formula	space group	case	method	result
orthorhombic Cr₂OSeBr₂	Pmm2, no. 25	same cell size and shape as Cr₂OSBr₂	rev-vdW-DF2	average nearest-neighbour interatomic distance 2.292 angstrom; mean Se-site bond distance (CN = 4) 2.311 angstrom
cubic LaFeTe₃	Pm3̄m, no. 221	-	DFT-PBE	enthalpy of formation -0.4 eV/atom